{"formula": "Mg5Zn", "sg": "No. 47", "case": "Ag_Zn, 1-in-12 replacement", "xc": "PET-OMAD-S (machine-learned potential)", "substitutional energy [eV]": -0.3}
{"formula": "Pt4AuCu(110)", "sg": "No. 123", "case": "7.8 Å slab", "xc": "AM05", "mean density of states in a window of roughly ±0.2 eV centred on E_F [states/eV per atom]": 1.220}
{"formula": "Fe2CoGa", "sg": "No. 123", "xc": "r²SCAN", "lattice constant a [angstrom]": 3.599, "lattice parameter c [angstrom]": 3.713}
{"formula": "LiNi2IO6", "sg": "R3", "case": "neutral Ni vacancy (site 1 of 2), 40-atom cell, from the pure elements", "xc": "SCAN+rVV10", "remark": "doubtful: it includes the strain energy of another functional's geometry", "energy of formation [eV]": 4.7}
{"formula": "FeCoPdNi", "sg": "P4mm", "case": "neutral Ni vacancy, 32-atom cell", "xc": "r²SCAN", "mean density of states in a window of roughly ±0.4 eV centred on E_F [states/eV per atom]": 0.771, "spin polarisation near the Fermi level [%]": -62.93, "total magnetization of the cell [μ_B]": 46.91, "largest single-site spin moment (m_max) [μ_B]": 3.034}
{"formula": "RbLi2F3(100)", "sg": "No. 139", "case": "5.8 Å slab", "xc": "HSE06", "ionization potential (IP) [eV]": 8.2}
{"formula": "NaLiCa2Tl2Sn2", "sg": "No. 115", "xc": "PET-MAD-S 1.6 (machine-learned potential)", "atomic volume [Å³ per atom]": 26}
{"formula": "Sc6IrTe2", "sg": "P31m", "case": "Cl substituting for Te, 1 in 12", "xc": "r²SCAN", "lattice constant a [angstrom]": 7.713, "lattice parameter c [angstrom]": 3.822, "avg. dopant–NN distance (9 neighbors) [angstrom]": 3.150, "relative change in volume per atom [%]": 0.247}